Crystal, Symmetry, Case, Method, Remark, Result, experiment
AlInGa2S6, R3, -1.2% biaxial strain in the (0001) plane, PET-OMat-S (machine-learned potential), -, volume 19.2 Å³/atom, -
ordered Sc0.5Al0.5N, "P3m1, no. 156", -, GW (G0W0@PBE), -, calculated band gap 4.09 eV, -
GeTi3O8, "Pmmm, no. 47", in the unit cell of GeSn3O8, PBE+U, -, hole mass (harmonic mean over directions) 2.026 m_e, -
NaAlSSe, "R3m, no. 160", in the unit cell of AgAlSSe, PET-MAD-S 1.6 (machine-learned potential), without LO-TO splitting, highest zone-center phonon 620 cm-1, -
tungsten sulfide WS2, -, sheet, PBEsol+SOC, -, work function 5.67 eV, -
D023 ZrAl3, I4/mmm, -, r2SCAN, -, density of states within about 0.2 eV of the Fermi level 0.253 states/eV per atom; melting point 1874 K, melting point = 1577 °C (DO23)
nickel chromium oxide NiCrO4, "Pnma, no. 62", -, PBE, -, largest spin moment on one atom 1.478 μB, -
ruthenium nickel silicide RuNi3Si8, "Cmmm, no. 65", under biaxial strain of -0.5% in the (001) plane, MACE-MPA-0 (machine-learned potential), -, "energy relative to the unstrained cell 0.383 meV/atom; mean in-plane stress, positive in tension -0.890 GPa", -
AlB5N6, "P3m1, no. 156", -, LDA, doubtful: it includes the strain energy of another functional's geometry, formation energy -1.37 eV/atom, -
ordered W0.75Mo0.25S2, "Imm2, no. 44", shear strain of +3% between the [001] and [010] directions, PBE+D3(BJ), -, energy relative to the unstrained cell 1.022 meV/atom; shear stress 0.605 GPa, -
ordered Ga0.5Al0.5N, "Cm, no. 8", under biaxial strain of +2.4% in the (001) plane, PBE, -, lattice constant a 11.93 Å; lattice constant b 3.249 Å; lattice constant c 7.412 Å; density 4.486 g/cm³; mean distance to the nearest neighbour 1.937 Å; shortest distance from N to its first shell of neighbours 1.906 Å, -
Zr2CN, P4/mmm, -1.5% uniaxial strain along [001], PBEsol, -, "density of states within about 0.2 eV of the Fermi level 0.246 states/eV per atom; mean Fermi velocity 8.040 10⁵ m/s; energy relative to the unstrained cell 4.645 meV/atom; uniaxial stress, positive in tension -8.130 GPa", -
In2B4N3P3, "Amm2, no. 38", -, r²SCAN+rVV10, -, calculated smallest direct gap 0.720 eV, -
SnSi5C6, P3m1, -, GFN1-xTB (tight binding), -, lowest optical phonon at the zone centre (negative if imaginary) 81.19 cm⁻¹, -
Ge4Si, Imma, -, PBE, -, calculated band gap 0.31 eV, "Ge0.8Si0.2 (alloy, Fd-3m): band gap = 0.86 eV (single crystal)"
VSnSSe3, -, sheet, PBE, -, density of states within about 0.2 eV of the Fermi level 0.460 states/eV per atom; spin polarisation near the Fermi level 52.56 %; largest spin moment on one atom 0.896 μB, -
Sr2SiCO6, "R32, no. 155", under biaxial strain of +1% in the (0001) plane, HSE06@PBE, -, calculated smallest direct gap 5.185 eV, -
ZrCSi2Te8, "P3m1, no. 156", -, r2SCAN, doubtful: it includes the strain energy of another functional's geometry, formation energy 0.52 eV/atom, -
WMoP3Sb, "Cm, no. 8", in the unit cell of WMoP3As, WC, -, density of states within about 0.2 eV of the Fermi level 0.180 states/eV per atom, -
Li2MnCoAs2, P-4m2, -1.2% biaxial strain in the (001) plane, PBE, doubtful, magnetic moment 0.32 μB/atom, -
VSiC2, P3m1, -, PET-OMat-S (machine-learned potential), -, formation energy 0.02 eV/atom, -
Hg2AsF, P-6m2, +1.5% biaxial strain in the (0001) plane, PET-OMat-S (machine-learned potential), -, volume 25.3 Å³/atom, -
ordered Cd0.5Zn0.5Se, "P-4m2, no. 115", -, PET-MAD-S 1.6 (machine-learned potential), -, elastic constant C44 29.00 GPa; Poisson's ratio (Hill average) 0.326; longitudinal speed of sound in a polycrystal 3.890 km/s; transverse speed of sound in a polycrystal 1.975 km/s; elastic Debye temperature 223.6 K, -
titanium silicide TiSi, "Cmmm, no. 65", -, LDA, without LO-TO splitting, highest zone-center phonon 371 cm-1, -
indium chromium oxide In2Cr2O7, "R-3m, no. 166", -, PBE+U, -, largest spin moment on one atom 2.940 μB, -
tungsten molybdenum tin telluride WMo2SnTe8, -, "sheet, uniaxially strained in-plane by +1.5%, normal to a shortest lattice vector", PBE+D3(BJ), -, lattice constant a 3.484 Å; lattice constant b 6.360 Å; mean distance to the nearest neighbour 2.774 Å; height between the outermost atoms 11.22 Å; shortest distance from Sn to its first shell of neighbours 2.901 Å; longest distance from Sn to its first shell of neighbours 3.484 Å, -
lutetium tantalum oxide LuTaO4, "P-4m2, no. 115", -, PBEsol, doubtful, electron effective mass 0.65 m_e, -
CdHgSTe, "P3m1, no. 156", under biaxial strain of -0.8% in the (0001) plane, PET-OMat-S+D3(BJ) (machine-learned potential), -, "energy relative to the unstrained cell 0.954 meV/atom; mean in-plane stress, positive in tension -0.625 GPa", -
alpha-Sn, -, -, rev-vdW-DF2, -, bulk modulus 38 GPa, bulk modulus = 42.5 GPa (semiconducting form)
SnGeSiN4, "Pm, no. 6", +0.5% axial strain in the [100] direction, PBE+D3(BJ), -, calculated smallest direct gap 1.799 eV, -
AlB5P6, "P-62m, no. 189", -, PBE+D3(BJ), doubtful, density of states within about 0.4 eV of the Fermi level 0.060 states/eV per atom, -
hcp Cu, "P63/mmc, no. 194", -, GFN1-xTB (tight binding), -, elastic constant C44 15.95 GPa; Poisson's ratio (Hill average) 0.383; longitudinal speed of sound in a polycrystal 3.601 km/s; transverse speed of sound in a polycrystal 1.568 km/s; elastic Debye temperature 218.7 K, "Cu (A1 (fcc), Fm-3m): Poisson's ratio = 0.343; Cu (Fm-3m): longitudinal speed of sound = 4700 m/s (typical value), transverse speed of sound = 2.26 km/s (293 K, isotropic solid), Debye temperature = 345 K (approximate)"